Relaxed structures from a DFT study of a free-standing (010) film of 6 cation layers cut from antipolar orthorhombic (Pbca) Hf0.5Zr0.5O2; indexed on a 10.0 × 5.2 × 5.1 Å cell, Hf and Zr in alternate planes, at +3% biaxial strain, bare

They can include metastable forms, forms that only their symmetry keeps from distorting, and reference structures, such as a clean host or a free molecule. Many lattices were held, and may come from another functional. Learned potentials proposed many of the starting structures, and made any amorphous part.

A film (12 Hf, 48 O and 12 Zr atoms), relaxed in r2SCAN+rVV10:
72
Lattice="5.2153 0 0 0 10.3234 0 0 0 29.4" pbc="T T F"
O 1.903 7.213 6.998
O 1.887 10.171 7.129
O 4.893 4.896 7.189
O 2.453 2.735 7.331
Zr 2.79 8.646 7.942
Hf 0.737 6.177 8.203
Zr 3.744 3.761 8.322
Hf 1.614 1.305 8.448
O 4.431 7.481 8.643
O 5.037 2.268 8.859
O 2.339 5.146 9.258
O 2.956 10.272 9.496
O 1.873 7.736 9.635
O 0.446 10.31 9.737
O 5.018 5.147 9.848
O 2.522 2.54 9.996
Zr 3.592 6.578 10.403
Zr 4.264 1.199 10.622
Hf 1.366 4.073 10.991
Hf 1.682 9.346 11.054
O 4.916 2.963 11.507
O 3.596 8.293 11.491
O 2.709 5.467 11.909
O 0.306 0.298 12.19
O 2.91 0.329 12.162
O 0.222 5.326 12.364
O 2.246 3.015 12.64
O 0.925 8.121 12.561
Zr 4.105 3.99 13.226
Zr 4.254 9.177 13.261
Hf 1.588 1.302 13.584
Hf 1.492 6.395 13.598
O 4.939 2.313 14.098
O 3.437 7.441 14.082
O 2.779 5.021 14.593
O 2.903 10.188 14.622
O 0.199 5.026 14.808
O 0.317 10.213 14.792
O 2.323 2.338 15.255
O 0.846 7.488 15.255
Zr 4.199 1.324 15.814
Zr 4.1 6.4 15.776
Hf 1.646 9.19 16.143
Hf 1.517 4.01 16.156
O 4.898 3.031 16.723
O 3.515 8.16 16.777
O 2.859 5.319 17.03
O 2.888 0.307 17.214
O 0.323 0.334 17.259
O 0.154 5.454 17.499
O 2.33 2.942 17.833
O 1.002 8.251 17.884
Zr 4.282 9.349 18.333
Zr 3.979 4.056 18.401
Hf 1.678 1.201 18.777
Hf 0.965 6.57 19.011
O 0.006 2.538 19.385
O 2.385 5.159 19.551
O 3.079 10.32 19.665
O 4.5 7.73 19.765
O 0.402 10.26 19.914
O 4.964 5.147 20.146
O 2.483 2.319 20.464
O 1.817 7.497 20.76
Zr 4.266 1.305 20.999
Hf 1.161 3.768 20.988
Zr 3.344 6.167 21.259
Hf 0.203 8.637 21.394
O 5.113 2.764 22.05
O 2.269 4.859 22.205
O 4.547 10.16 22.279
O 4.532 7.231 22.402
